## rhombohedral Ca₂SeI₂ [No. 166]
r²SCAN+rVV10 results
electron effective mass mn* (density of states): 2.9 m0
NC (300 K): 1.3e+20 cm⁻³
energy of the next conduction band above the lowest one: 1.48 eV
effective hole mass: 1.0 m0
effective hole mass for density of states calculations: 1.3 m0
valence band effective density of states Nv at 300 K: 3.7e+19 cm⁻³

## Ba2HfZrS6 [Fm-3m]
r²SCAN+rVV10 results
electron effective mass mn* (density of states): 1.0 m0
NC (300 K): 2.6e+19 cm⁻³
energy of the next conduction band above the lowest one: 0.00 eV
effective hole mass: 0.92 m0
effective hole mass for density of states calculations: 2.7 m0
valence band effective density of states Nv at 300 K: 1.1e+20 cm⁻³

## monoclinic C₈H₁₆BrCoN₄O₅ [No. 11]
r²SCAN+rVV10 results
electron effective mass mn* (density of states): 11 m0
NC (300 K): 9.4e+20 cm⁻³
energy of the next conduction band above the lowest one: 0.00 eV
effective hole mass: 3.2 m0
effective hole mass for density of states calculations: 4.2 m0
valence band effective density of states Nv at 300 K: 2.1e+20 cm⁻³

## monoclinic C₁₃H₈Cu₂N₃O₄ [No. 9]
r²SCAN+rVV10 results
electron effective mass mn* (density of states): 14 m0
NC (300 K): 1.2e+21 cm⁻³
energy of the next same-spin conduction band above the lowest conduction band: 0.62 eV
effective hole mass: 7.1 m0
effective hole mass for density of states calculations: 8.7 m0
valence band effective density of states Nv at 300 K: 6.4e+20 cm⁻³

## triclinic TlSbSeS [No. 2]
r²SCAN+rVV10 results
electron effective mass mn* (density of states): 1.0 m0
NC (300 K): 2.7e+19 cm⁻³
energy of the next conduction band above the lowest one: 0.35 eV
effective hole mass: 0.53 m0
effective hole mass for density of states calculations: 0.57 m0
valence band effective density of states Nv at 300 K: 1.1e+19 cm⁻³

## orthorhombic MnBa₂S₃ [No. 62]
r²SCAN+rVV10 results
electron effective mass mn* (density of states): 0.63 m0
NC (300 K): 1.2e+19 cm⁻³
energy of the next same-spin conduction band above the lowest conduction band: 0.13 eV
effective hole mass: 4.9 m0
effective hole mass for density of states calculations: 4.3 m0
valence band effective density of states Nv at 300 K: 2.2e+20 cm⁻³

## monoclinic C₁₃H₁₀BF₂N₃ [No. 9]
r²SCAN+rVV10 results
electron effective mass mn* (density of states): 5.1 m0
NC (300 K): 2.9e+20 cm⁻³
energy of the next conduction band above the lowest one: 0.15 eV
effective hole mass: 11 m0
effective hole mass for density of states calculations: 10 m0
valence band effective density of states Nv at 300 K: 8e+20 cm⁻³

## orthorhombic AuCsS [No. 63]
r²SCAN+rVV10 results
electron effective mass mn* (density of states): 0.87 m0
NC (300 K): 2e+19 cm⁻³
energy of the next conduction band above the lowest one: 0.20 eV
effective hole mass: 1.1 m0
effective hole mass for density of states calculations: 1.3 m0
valence band effective density of states Nv at 300 K: 3.8e+19 cm⁻³

## monoclinic VFeLaCaO₆ [No. 7]
r²SCAN+U results
electron effective mass mn* (density of states): 5.6 m0
NC (300 K): 3.4e+20 cm⁻³
energy of the next same-spin conduction band above the lowest conduction band: 0.01 eV
effective hole mass: 5.4 m0
effective hole mass for density of states calculations: 8.7 m0
valence band effective density of states Nv at 300 K: 6.4e+20 cm⁻³

## monoclinic VTiCrS₄ [No. 8]
r2SCAN meta-GGA results
electron effective mass mn* (density of states): 3.4 m0
NC (300 K): 1.6e+20 cm⁻³
energy of the next same-spin conduction band above the lowest conduction band: 0.13 eV
effective hole mass: 1.8 m0
effective hole mass for density of states calculations: 2.9 m0
valence band effective density of states Nv at 300 K: 1.2e+20 cm⁻³

## monoclinic TiZr₂Mg₃N₆ [No. 12]
r2SCAN meta-GGA results
electron effective mass mn* (density of states): 0.73 m0
NC (300 K): 1.6e+19 cm⁻³
energy of the next conduction band above the lowest one: 0.87 eV
effective hole mass: 0.70 m0
effective hole mass for density of states calculations: 1.1 m0
valence band effective density of states Nv at 300 K: 2.9e+19 cm⁻³

## AlVMoO7 [Pnma]
r2SCAN meta-GGA results
electron effective mass mn* (density of states): 11 m0
NC (300 K): 9e+20 cm⁻³
energy of the next conduction band above the lowest one: 0.00 eV
effective hole mass: 4.4 m0
effective hole mass for density of states calculations: 5.7 m0
valence band effective density of states Nv at 300 K: 3.4e+20 cm⁻³

## C6H20CuNiO16 [P-1]
r²SCAN+U+rVV10 results
electron effective mass mn* (density of states): 13 m0
NC (300 K): 1.2e+21 cm⁻³
energy of the next same-spin conduction band above the lowest conduction band: 1.94 eV
E_CBM(opposite spin) − E_CBM: 2.53 eV
effective hole mass: 22 m0
effective hole mass for density of states calculations: 7.7 m0

## tetragonal BaSbSe₂F [No. 129]
r²SCAN+rVV10 results
electron effective mass mn* (density of states): 0.78 m0
NC (300 K): 1.7e+19 cm⁻³
energy of the next conduction band above the lowest one: 0.00 eV
effective hole mass: 0.078 m0
effective hole mass for density of states calculations: 0.59 m0
valence band effective density of states Nv at 300 K: 1.1e+19 cm⁻³

## rhombohedral ZrMg₂BiO₆ [No. 146]
r2SCAN meta-GGA results
electron effective mass mn* (density of states): 1.2 m0
NC (300 K): 3.3e+19 cm⁻³
energy of the next same-spin conduction band above the lowest conduction band: 3.76 eV
E_CBM(opposite spin) − E_CBM: 3.77 eV
effective hole mass: 5.2 m0
effective hole mass for density of states calculations: 13 m0

## monoclinic ThLi₂K₂O₄ [No. 12]
r2SCAN meta-GGA results
electron effective mass mn* (density of states): 0.56 m0
NC (300 K): 1e+19 cm⁻³
energy of the next conduction band above the lowest one: 0.99 eV
effective hole mass: 3.6 m0
effective hole mass for density of states calculations: 5.4 m0
valence band effective density of states Nv at 300 K: 3.1e+20 cm⁻³

## triclinic C₁₆H₁₆N₂S₂ [No. 2]
r²SCAN+rVV10 results
electron effective mass mn* (density of states): 9.2 m0
NC (300 K): 6.9e+20 cm⁻³
energy of the next conduction band above the lowest one: 0.00 eV
effective hole mass: 12 m0
effective hole mass for density of states calculations: 9.3 m0
valence band effective density of states Nv at 300 K: 7.1e+20 cm⁻³

## cubic Hf₃SiO₈ [No. 215]
r2SCAN meta-GGA results
electron effective mass mn* (density of states): 3.4 m0
NC (300 K): 1.6e+20 cm⁻³
energy of the next conduction band above the lowest one: 0.00 eV
effective hole mass: 5.5 m0
effective hole mass for density of states calculations: 22 m0
valence band effective density of states Nv at 300 K: 2.7e+21 cm⁻³

## KBaFe2Br8 [P1]
r²SCAN+U+rVV10 results
electron effective mass mn* (density of states): 6.3 m0
NC (300 K): 3.9e+20 cm⁻³
energy of the next same-spin conduction band above the lowest conduction band: 0.02 eV
E_CBM(opposite spin) − E_CBM: 1.72 eV
effective hole mass: 33 m0
effective hole mass for density of states calculations: 7.5 m0

## monoclinic EuCe₂Si₂S₈ [No. 9]
r2SCAN meta-GGA results
electron effective mass mn* (density of states): 24 m0
NC (300 K): 2.9e+21 cm⁻³
energy of the next same-spin conduction band above the lowest conduction band: 0.00 eV
E_CBM(opposite spin) − E_CBM: 0.81 eV
effective hole mass for density of states calculations: 25 m0
valence band effective density of states Nv at 300 K: 3.1e+21 cm⁻³

## tetragonal NaPuMoO₈Se [No. 82]
r2SCAN meta-GGA results
electron effective mass mn* (density of states): 1.4 m0
NC (300 K): 4.1e+19 cm⁻³
energy of the next same-spin conduction band above the lowest conduction band: 0.31 eV
E_CBM(opposite spin) − E_CBM: 0.73 eV
effective hole mass: 21 m0
effective hole mass for density of states calculations: 9.7 m0

## monoclinic PuK₂RbF₆ [No. 14]
r2SCAN meta-GGA results
electron effective mass mn* (density of states): 23 m0
NC (300 K): 2.8e+21 cm⁻³
energy of the next same-spin conduction band above the lowest conduction band: 0.00 eV
E_CBM(opposite spin) − E_CBM: 0.42 eV
effective hole mass for density of states calculations: 24 m0
valence band effective density of states Nv at 300 K: 2.9e+21 cm⁻³

## monoclinic SrSiP₂ [No. 15]
r2SCAN meta-GGA results
electron effective mass mn* (density of states): 0.43 m0
NC (300 K): 7.1e+18 cm⁻³
energy of the next conduction band above the lowest one: 0.34 eV
effective hole mass: 2.8 m0
effective hole mass for density of states calculations: 5.7 m0
valence band effective density of states Nv at 300 K: 3.4e+20 cm⁻³

## C10H18Cl4CuN4 [P-1]
r²SCAN+rVV10 results
electron effective mass mn* (density of states): 8.7 m0
NC (300 K): 6.4e+20 cm⁻³
energy of the next same-spin conduction band above the lowest conduction band: 0.02 eV
E_CBM(opposite spin) − E_CBM: 3.38 eV
effective hole mass for density of states calculations: 16 m0
valence band effective density of states Nv at 300 K: 1.6e+21 cm⁻³